Within LAK on r2SCAN geometries, a Ga atom (with a share of the trapped electrons; neighbours O at 1.90, 1.90 and 1.92 Å; nearest metal Ga at 2.56 Å; 1.35 Å from the defect) at an O vacancy (charge 0; the missing O was bonded to 4 Ga; nearest metals Ga at 1.3 Å, Ga at 1.6 Å, Ga at 2.3 Å, Ga at 2.3 Å and Ga at 3.4 Å) in amorphous In-Ga-O with In:Ga = 1:5 (remark: such values missed their lab check; a learned potential made the glass; the sign means little, as η is near 1) is found to have a gallium-71 quadrupolar coupling C_Q of -21.4 MHz and an asymmetry parameter of the nuclear quadrupole interaction of 0.95.
the Pd + Tl system (two neutral atoms in free space) (b = 0 trajectory on the lowest electronic state found, as a function of relative translational energy) was studied in scalar-relativistic Hartree-Fock (remark: not checked against measurements; lacks spin-orbit coupling, which matters here), where its classical turning point at 1 eV equals 2.175 Å, its classical turning point at 3 eV equals 2.023 Å, its classical turning point at 10 eV equals 1.797 Å, its classical turning point at 30 eV equals 1.558 Å, its classical turning point at 100 eV equals 1.270 Å and its classical turning point at 300 eV equals 1.008 Å.
gaseous HfHCl (name: chlorohydridohafnium) was studied in r2SCAN-D4//ωB97X-D3(BJ) (remark: not checked against measurements), where its vertical IP equals 7.63 eV, its ionization energy (adiabatic) equals 7.12 eV, its vertical electron affinity EA_v equals 0.80 eV, its adiabatic electron affinity (EA_a) equals 0.90 eV and its negative-ion vertical detachment energy equals 1.14 eV.
Within PBEsol on r2SCAN geometries, one extra In atom in organosilicate glass (SiCOH) with a 1:1 methyl:Si ratio (cell average, taking the minimum-energy configuration from each cell) (remark: not checked against measurements; the glass is a bond-switching model) is found to have a donor level (+/0) above Ev of 3.81 eV.
The reaction SnCl4(g) + H* → SnCl3* + HCl(g) (exchange with a surface group; the two bonds swap partners) at a surface Si atom on H/Si(111) (simulation box cross-sectional area: 1.15 nm2) was studied in transition-state theory on rev-vdW-DF2//r2SCAN+rVV10 (remark: not checked against measurements; other bonds change too), where its log10 of the first-order rate constant in s⁻¹ for barrier crossing from the adsorbed state at 800 °C equals 5.8 and its log10 of the first-order rate constant in s⁻¹ for barrier crossing from the adsorbed state at 1000 °C equals 6.9.
an adlayer of Cp on N-terminated ε-TaN(10-11) (slab area 1.96 × 10⁻¹⁴ cm² per cell) was studied in RPBE//rev-vdW-DF2 (remark: not checked against measurements), where its average formation energy per adsorbate at a coverage of 3.6 nm⁻², relative to gas-phase CH4 and H2 equals 6.00 eV.
Within r2SCAN ΔSCF on r2SCAN+rVV10 geometries, a Si atom (in H7NSi3; bonded to 2 H and N, and to Ti of the surface) of reacted trisilylamine (split into H8NSi3 (on Si and Ti) and H (on Si and Ti)) on clean C54-TiSi2(001) slab (areal coverage of 0.64 per square nanometer) (remark: its lab check passed, but had no case like this; the thin slab distorts; the surface is metastable, as it has a lower form; other products may be lower) is found to have a Si 2p3/2 binding energy (referenced to the Fermi level, calibrated to one measured line) of 99.92 eV, a Si 2p3/2 BE shift from the substrate signal of 0.95 eV, a Si 2p3/2 core-level shift excluding final-state screening, relative to the same line of the substrate of 0.28 eV and a final-state component of the Si 2p3/2 CLS (referenced to the substrate line) of 0.67 eV.
Substitutional Si on the S site (Si_S) in 2H-WS2 was studied in r2SCAN+rVV10 with HSE06 band edges, where its zero-phonon line (ZPL) for hole capture at q = -2 equals 1.24 eV, its relaxation energy for hole capture in charge state -2 equals 0.16 eV, its mean phonon energy Eph for capture of a hole by the -2 charge state equals 38 meV, its lower bound on the HR factor for hole capture at charge -2 equals 4.1, its classical barrier height Eb for nonradiative h⁺ capture at q = -2 equals 1.87 eV and its emission bandwidth at 300 K for hole capture by a center of charge -2 equals 0.23 eV.